We ran r2SCAN on r2SCAN+rVV10 geometries on a C atom (in a molecule with no bond to the surface; bonded to O and Co; one of 6 alike) of intact adsorbed dicobalt hexacarbonyl tert-butylacetylene on amorphous SiO2 with 4.1 Si-CH3 per nm² (coverage 0.69 per nm²) (remark: one small patch, and a learned potential made the glass; less sure, as electrons probably drifted into a level that the hole pulls down) and found that its Bader charge of C (with the core hole, counting its charge) is 0.43 e and its adsorbate's gain of Bader electrons with the core hole (which overstates the charge transfer) is 0.04.